Calculated properties

We ran optB88-vdW//rev-vdW-DF2 on C54-TiSi<sub>2</sub> and found that its enthalpy of formation at 298 K (harmonic approximation) is -0.436 eV atom⁻¹.

When Ti<sub>3</sub>P (P4<sub>2</sub>/n) is calculated with r2SCAN+rVV10//rev-vdW-DF2 (remark: not checked against measurements), the harmonic formation enthalpy at 298 K relative to solid Ti and black P is -0.956 eV atom⁻¹.

When Ni2H (P-3m1) is calculated with r2SCAN+rVV10//rev-vdW-DF2 (remark: not checked against measurements), the heat of formation at 298 K from solid nickel and H<sub>2</sub> gas at 1 bar, with harmonic phonons is 0.016 eV atom⁻¹.

When ε-HfH<sub>2</sub> is calculated with r2SCAN+rVV10//rev-vdW-DF2 (remark: not checked against measurements), the heat of formation at 298 K from solid hafnium and H<sub>2</sub> gas at 1 bar, with harmonic phonons is -0.529 eV atom⁻¹.

We ran r2SCAN+rVV10//rev-vdW-DF2 on WO2F2 (Cmcm) (remark: not checked against measurements; has imaginary modes) and found that its harmonic-phonon ΔH<sub>f</sub> at 298 K relative to W(s), O<sub>2</sub>(g) at 1 bar and F<sub>2</sub>(g) at 1 bar is -2.621 eV atom⁻¹.

When Rh<sub>2</sub>O<sub>3</sub> (Pbcn) is calculated with optB88-vdW//rev-vdW-DF2 (remark: not checked against measurements), the heat of formation at 298 K from solid rhodium and O<sub>2</sub> gas at 1 bar, with harmonic phonons is -0.891 eV atom⁻¹.

When ε-ZrH2 (I4/mmm) is calculated with RPBE//rev-vdW-DF2 (remark: not checked against measurements), the heat of formation at 298 K from solid zirconium and H<sub>2</sub> gas at 1 bar, with harmonic phonons is -0.452 eV atom⁻¹.

When anti-NiAs-type RhB is calculated with optB88-vdW//rev-vdW-DF2 (remark: not checked against measurements), the enthalpy of formation at 298 K (harmonic approximation) is -0.358 eV atom⁻¹.

When Hf<sub>5</sub>Si<sub>4</sub> (P4<sub>1</sub>2<sub>1</sub>2) is calculated with RPBE//rev-vdW-DF2, the enthalpy of formation at 298 K (harmonic approximation) is -0.774 eV atom⁻¹.

When MoF3 (R-3c) is calculated with r2SCAN+rVV10//rev-vdW-DF2 (remark: not checked against measurements; has imaginary modes; open d shells are described poorly without a U), the heat of formation at 298 K from solid molybdenum and F<sub>2</sub> gas at 1 bar, with harmonic phonons is -2.601 eV atom⁻¹.

When Pt2Si (I4/mmm) is calculated with r2SCAN+rVV10//rev-vdW-DF2, the enthalpy of formation at 298 K (harmonic approximation) is -0.751 eV atom⁻¹.

We ran optB88-vdW//rev-vdW-DF2 on zinc-blende BP (F-43m) (remark: not checked against measurements) and found that its harmonic formation enthalpy at 298 K relative to α-B and black P is -0.450 eV atom⁻¹.

When D023 HfAl3 (I4/mmm) is calculated with RPBE//rev-vdW-DF2, the enthalpy of formation at 298 K (harmonic approximation) is -0.384 eV atom⁻¹.

When Hf<sub>7</sub>P<sub>4</sub> (C2/m) is calculated with optB88-vdW//rev-vdW-DF2 (remark: not checked against measurements), the harmonic formation enthalpy at 298 K relative to solid Hf and black P is -1.057 eV atom⁻¹.

When NbO2 (I41/a) is calculated with rev-vdW-DF2 (remark: not checked against measurements), the heat of formation at 298 K from solid niobium and O<sub>2</sub> gas at 1 bar, with harmonic phonons is -2.697 eV atom⁻¹.

When δ-WO<sub>3</sub> is calculated with RPBE//rev-vdW-DF2 (remark: not checked against measurements; has imaginary modes), the heat of formation at 298 K from solid tungsten and O<sub>2</sub> gas at 1 bar, with harmonic phonons is -1.992 eV atom⁻¹.

We ran RPBE//rev-vdW-DF2 on alpha-quartz SiO2 (P3221) (remark: not checked against measurements) and found that its heat of formation at 298 K from solid silicon and O<sub>2</sub> gas at 1 bar, with harmonic phonons is -2.575 eV atom⁻¹.

We ran RPBE//rev-vdW-DF2 on VF<sub>3</sub> (R-3c) (remark: not checked against measurements; open d shells are described poorly without a U) and found that its heat of formation at 298 K from solid vanadium and F<sub>2</sub> gas at 1 bar, with harmonic phonons is -2.766 eV atom⁻¹.

We ran optB88-vdW//rev-vdW-DF2 on CoB (Pnma) (remark: not checked against measurements) and found that its enthalpy of formation at 298 K (harmonic approximation) is -0.356 eV atom⁻¹.

When Ti2C (Fd-3m) is calculated with RPBE//rev-vdW-DF2 (remark: not checked against measurements), the enthalpy of formation at 298 K (harmonic approximation) is -0.666 eV atom⁻¹.

We ran RPBE//rev-vdW-DF2 on MoI4 (Cmc21) (remark: not checked against measurements; open d shells are described poorly without a U) and found that its heat of formation at 298 K from solid molybdenum and I2 gas at 1 bar, with harmonic phonons is -0.106 eV atom⁻¹.

We ran optB88-vdW//rev-vdW-DF2 on Zr4Al3 (P6/mmm) and found that its enthalpy of formation at 298 K (harmonic approximation) is -0.464 eV atom⁻¹.

We ran RPBE//rev-vdW-DF2 on MoAl<sub>3</sub> (C2/m) and found that its enthalpy of formation at 298 K (harmonic approximation) is -0.303 eV atom⁻¹.

We ran optB88-vdW//rev-vdW-DF2 on rhombohedral VI<sub>3</sub> (R-3) (remark: not checked against measurements; open d shells are described poorly without a U) and found that its heat of formation at 298 K from solid vanadium and I2 gas at 1 bar, with harmonic phonons is -0.852 eV atom⁻¹.

We ran r2SCAN+rVV10//rev-vdW-DF2 on VO3 (C2/m) (remark: not checked against measurements; has imaginary modes; open d shells are described poorly without a U) and found that its heat of formation at 298 K from solid vanadium and O<sub>2</sub> gas at 1 bar, with harmonic phonons is -2.137 eV atom⁻¹.

We ran r2SCAN+rVV10//rev-vdW-DF2 on Cu2O (Pn-3m) (remark: not checked against measurements) and found that its heat of formation at 298 K from solid copper and O<sub>2</sub> gas at 1 bar, with harmonic phonons is -0.483 eV atom⁻¹.

We ran RPBE//rev-vdW-DF2 on W<sub>2</sub>N (R-3m) (remark: not checked against measurements) and found that its heat of formation at 298 K from solid tungsten and N<sub>2</sub> gas at 1 bar, with harmonic phonons is -0.033 eV atom⁻¹.

When beta-Mo<sub>2</sub>N is calculated with rev-vdW-DF2 (remark: not checked against measurements; has imaginary modes), the heat of formation at 298 K from solid molybdenum and N<sub>2</sub> gas at 1 bar, with harmonic phonons is -0.381 eV atom⁻¹.

When ε-TaN (P-62m) is calculated with r2SCAN+rVV10//rev-vdW-DF2 (remark: not checked against measurements), the heat of formation at 298 K from solid tantalum and N<sub>2</sub> gas at 1 bar, with harmonic phonons is -1.417 eV atom⁻¹.

We ran rev-vdW-DF2 on CrB-type NiB (remark: not checked against measurements) and found that its enthalpy of formation at 298 K (harmonic approximation) is -0.250 eV atom⁻¹.

We ran RPBE//rev-vdW-DF2 on C49 HfSi<sub>2</sub> (Cmcm) and found that its enthalpy of formation at 298 K (harmonic approximation) is -0.530 eV atom⁻¹.

We ran optB88-vdW//rev-vdW-DF2 on Nb<sub>3</sub>B<sub>2</sub> (P4/mbm) (remark: not checked against measurements) and found that its enthalpy of formation at 298 K (harmonic approximation) is -0.636 eV atom⁻¹.